Calculated properties

Calculations on La<sub>4</sub>AsTe<sub>3</sub> [I4/mmm] with r2SCAN+rVV10+SOC yield an electronic DOS in a window of about ±0.4 eV centered on the Fermi energy of 0.554 states/eV per atom. Calculations on Co substituting for Pt in LaIrPtGa2 [Cmme] (1 in 6) with PET-OMat-S (machine-learned potential) yield an energy of substitution of 1.61 eV. With DFT (PBEsol), we obtain for a neutral nickel vacancy (V<sub>Ni</sub>) (site 1 of 4) in Pd<sub>3</sub>Ni<sub>7</sub> [C2/m] (periodic cell with 30 atoms) an electronic DOS in a window of about ±0.4 eV centered on the Fermi energy of 1.487 states/eV per atom, a spin polarization ratio near the Fermi energy of -61.76 % and a largest local magnetic moment (spin contribution) of 0.795 Bohr magnetons. With hybrid DFT (HSE06), we obtain for a neutral aluminum-on-indium antisite (Al<sub>In</sub>) in In<sub>4</sub>GaAl<sub>3</sub>Sb<sub>8</sub> [Fmm2] (periodic cell with 32 atoms) a calculated maximum gap around the Fermi energy of 0.963 eV and a calculated HOMO-LUMO gap of 0.963 eV.